Simulation summary

1. bare Cu(111) surface, reaction BuNH2 → C4H10N* + H* (by C-H scission; BuNH2 = butylamine), 0.88 nm² supercell: RPBE//r²SCAN+rVV10 (remark: not checked against measurements; the product is barely a minimum) ΔE, separated reactants → adsorbed products 1.29 eV
2. amorphous SiOₓ with x = 1.75 (modelled as Si40O70), reaction Si-O + NH3 → Si-NH2 + H-O of one molecule with one Si-O bond, at one 1.63 Å bond picked as typical, with the attacked Si bonded to 3 O and 1 Si, and the leaving O to 2 Si at an angle of 144° to the bond: PBE0-D3(BJ) on r²SCAN+rVV10 geometries (remark: the same calculation in r2SCAN+rVV10 missed its lab check on reaction energies; the glass is a bond-switching model; other bonds change too) energy of the product minus that of the free molecule plus the empty glass 1.19 eV
3. bare W(110) surface, reaction EtOH → C2H5O* + H* (by C-H scission; EtOH = ethanol), 1.13 nm² supercell: r²SCAN+rVV10 (remark: not checked against measurements) ΔE_r for forming the adsorbed products from the non-interacting reactants, with the surface annealed -1.90 eV
4. surface reaction Ru(CH2CHCH2)(CH2CCH2)_ads → Ru(CH2CHCH2)_ads + CH2CCH2_ads over Ru(0001): rev-vdW-DF2 (remark: this method puts whole depositions too far uphill) energy change of the surface reaction, each species adsorbed on its own 0.17 eV
5. reaction Mo(Cp)* → Mo(cyclo[CCHCHCHCH])* + H* on Mo(110): rev-vdW-DF2 (remark: this method puts whole depositions too far uphill) energy change of the surface reaction, each species adsorbed on its own -0.29 eV
6. bare monoclinic HfO2(001), etch step SF4(g) → F (on 1 Hf) + F (on 2 Hf) + SF2 (on 1 O) (SF4 breaking its S-F bond), 1.06 nm² cell: r²SCAN+rVV10 (remark: not checked against measurements; the surface is metastable, as it has a lower form) reaction energy from the separated reactants to the product -4.96 eV
7. bare TiN(100), reaction Ru(PhEt)(Et-chd) → Ru(PhEt)* + Et-chd* (Ru(PhEt)(Et-chd) = (1-ethyl-1,4-cyclohexadiene)(ethylbenzene)ruthenium) at a full inhibitor layer of trimethoxy(propyl)silane (bound by Si(nPr)(OMe)3 → SiC5H13O2* + CH3O*; 1.7 per nm²), less one molecule per cell,, 1.78 nm² cell: r²SCAN+rVV10 (remark: not checked against measurements) ΔE, separated reactants → adsorbed products -1.91 eV
8. reaction HCl* + O* → OH* + Cl* on Si-terminated C54-TiSi2(111): rev-vdW-DF2 (remark: not checked against measurements) energy change of the surface reaction, each species adsorbed on its own -0.53 eV